Compound, Space group, Case, Theory, Remark, Ionization potential [eV]
(010) Zn₂Ba₃P₄ surface, C2/m, 8.6 Å film, HSE06, -, 2.91
(110) Ca₃BaSe₄ surface, P4/mmm, 15.3 Å film, r²SCAN, -, 4.54
(112̄0) TlCdCsCl₆ surface, P312, 6.8 Å film, HSE06, -, 8.31
Al5P2As2Sb, R3m, "(11-20) surface, 6.0 Å film", HSE12, -, 5.69
CaAg2S2, P-3m1, "(11-20) surface, 10.3 Å film", HSE06, -, 5.30
BiRhBr6, C2, "sheet, 2 layers", r2SCAN+D3(BJ), -, 6.56
Pt₂SnTiSe₈, Cm, "two-dimensional crystal, 2 layers", HSE06+D3, -, 5.82
InSeF, C2/m, "two-dimensional crystal, 1 layer", rev-vdW-DF2, -, 6.36
(100) KHI₂ surface, I4/mcm, 7.9 Å film, LDA, -, 6.46
PtSSe, R-3m, "sheet, 2 layers", r2SCAN+D3(BJ), -, 6.40
(100) Ag₂KSbSe₄ surface, I4̄2m, 17.5 Å film, r²SCAN, -, 4.91
HfNa₂I₆, -, two-dimensional crystal, HSEsol, -, 7.21
(110) Ni₃Cs₂S₄ surface, Fmmm, 5.0 Å film, r²SCAN, "doubtful: the cells may differ in a second way, such as a distortion that only some of them made, so their differences needn't come from the stated change", 2.93
(010) cobalt pyrophosphate surface, P2₁/c, 14.5 Å film, MS-PBEl, not the ground state, 6.33
GaAl2As3, P63mc, "(10-10) surface, 6.9 Å film", PBEsol+D3(BJ), -, 5.21
(001) layered perovskite potassium tetrafluorozincate surface, -, 13.0 Å film, r²SCAN, -, 5.57